Simulation summary

Ag [Fm$\bar{3}$m, No. 225], unsupported 0.71-nm-thick nanosheet with (111) faces, made, 3-atomic-layer slab, ordered N adsorption on the top side at a coverage of 6.9 × 10¹⁴ atoms/cm²; DFT (r2SCAN) (remark: magnetic here, unlike the bulk, perhaps spuriously; the adsorbed layer is unstable against desorbing as molecules); relaxed interlayer distance between layers 1 and 2 from the top 2.363 angstrom; relaxed interlayer distance between layers 2 and 3 from the top 2.333 angstrom
Ta$_2$N [P$\bar{3}$m1, No. 164], unsupported 0.98-nm-thick nanosheet with (0001) faces, made, 6-atomic-layer slab, Ta-terminated on both sides, unrelaxed spacing of 1.26 Å to the subsurface N layer; DFT (r2SCAN); relaxed interlayer distance between layers 1 and 2 from the top 1.255 angstrom; relaxed interlayer distance between layers 2 and 3 from the top 1.251 angstrom; relaxed interlayer distance between layers 3 and 4 from the top 2.350 angstrom
TaSi$_2$ [P6$_2$22, No. 180], unsupported 0.78-nm-thick nanosheet with (10$\bar{1}$0) faces, made, 11-layer slab, Si-terminated on both sides, outermost Si–Si interlayer spacing 0.66 Å before relaxation; DFT (r2SCAN); relaxed interlayer distance between layers 1 and 2 from the top 0.452 angstrom; relaxed interlayer distance between layers 2 and 3 from the top 0.726 angstrom; relaxed interlayer distance between layers 3 and 4 from the top 0.709 angstrom